DFT results

crystal	symmetry	case	method	remark	result
CaPdAuGa2	-	(100) film, about 8 Å thick (on the ordered crystal's own axes), with Cu for the outermost Au	HSE06	-	DOS within ~0.2 eV of EF 0.454 states/eV per atom
Be6NiZn intermetallic	R-3m	(11-20) face, 5.5-Å-thick slab	HSE06	-	DOS within ~0.2 eV of EF 0.288 states/eV per atom
RhNbSe2Te2	Pm	-	LDA+SOC	-	DOS within ~0.2 eV of EF 0.200 states/eV per atom
Sc3Sb2Te	-	(010) film, about 12 Å thick ({110} on the underlying cubic axes)	HSE06	-	DOS within ~0.2 eV of EF 0.490 states/eV per atom
Co2Pd2Ni intermetallic	R3m	(11-20) face, 6.5-Å-thick slab	PBEsol	-	DOS within ~0.2 eV of EF 1.303 states/eV per atom; spin polarisation of the electronic states near the Fermi level -67.27 %; largest atomic spin magnetic moment 1.995 Bohr magnetons
Ta5W2	R-3m	(0001) surface, 19.5 Å film	HSE06	-	DOS within ~0.2 eV of EF 0.837 states/eV per atom
CaGa4 intermetallic	I4/mmm	(100) face, 6.5-Å-thick slab	r2SCAN+D3(BJ)-ATM	-	DOS within ~0.2 eV of EF 0.477 states/eV per atom
MgLaSn	I4/mmm	(100) surface, 9.1 Å film	HSE06	-	DOS within ~0.2 eV of EF 0.520 states/eV per atom
lanthanum gold gallium germanide La3AuGa3Ge2	P-62m	(10-10) face, 18.9-Å-thick slab	r2SCAN	-	DOS within ~0.2 eV of EF 0.432 states/eV per atom
Ir5Pd intermetallic	P-3m1	(10-10) face, 7.0-Å-thick slab	PBEsol	doubtful	DOS within ~0.2 eV of EF 1.242 states/eV per atom
LaYAu4 intermetallic	P4/mmm	-	PBEsol	-	DOS within ~0.2 eV of EF 0.461 states/eV per atom; modulus of rigidity (Hill average) 30.07 GPa; E_VRH 82.09 GPa; elastic modulus C11 117.5 GPa; elastic modulus C12 82.84 GPa; elastic modulus C13 87.72 GPa
niobium nickel germanide NbNiGe	I4/mmm	-	HSEsol	-	DOS within ~0.2 eV of EF 0.518 states/eV per atom
TiTe4	-	(110) film, about 14 Å thick, with Se for the outermost Te	HSE06	-	DOS within ~0.2 eV of EF 0.151 states/eV per atom
ZrAuCu intermetallic	P-6m2	(11-20) face, 8.9-Å-thick slab	HSE06	-	DOS within ~0.2 eV of EF 0.696 states/eV per atom
RhZn2Al6 intermetallic	P-62m	(10-10) face, 18.4-Å-thick slab	r2SCAN+D3(BJ)-ATM	-	DOS within ~0.2 eV of EF 0.321 states/eV per atom
yttrium carbide Y3C2	P-3m1	(11-20) face, 5.4-Å-thick slab	r2SCAN	-	DOS within ~0.2 eV of EF 0.672 states/eV per atom
tantalum germanide TaGe	P213	(001) face, 10.2-Å-thick slab	r2SCAN+SOC	-	DOS within ~0.2 eV of EF 0.360 states/eV per atom
Au2Cu3Al2 intermetallic	C2/m	(001) face, 6.3-Å-thick slab	PBEsol	-	DOS within ~0.2 eV of EF 0.438 states/eV per atom
Co4Pt intermetallic	I4/m	(110) face, 8.0-Å-thick slab	r2SCAN	-	DOS within ~0.2 eV of EF 0.836 states/eV per atom; spin polarisation of the electronic states near the Fermi level -67.57 %; largest atomic spin magnetic moment 2.157 Bohr magnetons
NbAu2 intermetallic	Cmcm	(001) face, 12.0-Å-thick slab	LDA	-	DOS within ~0.2 eV of EF 0.581 states/eV per atom
zirconium oxide Zr2O	-	film, in (010) orientation,, ~8 Å thick, outermost Zr replaced by Ti	PBEsol+SOC	-	DOS within ~0.2 eV of EF 0.740 states/eV per atom; largest atomic spin magnetic moment 0.966 Bohr magnetons; largest absolute orbital contribution to an atom's magnetic moment 0.022 Bohr magnetons
AgPSe	Pnma	(100) face, 6.1-Å-thick slab	PBEsol	-	DOS within ~0.2 eV of EF 0.130 states/eV per atom
ordered In0.8Ga0.2Te	Immm	(001) face, 10.8-Å-thick slab	PBEsol	-	DOS within ~0.2 eV of EF 0.424 states/eV per atom
MgCuSb	P63mc	(10-10) surface, 3.7 Å film	HSE06	-	DOS within ~0.2 eV of EF 0.205 states/eV per atom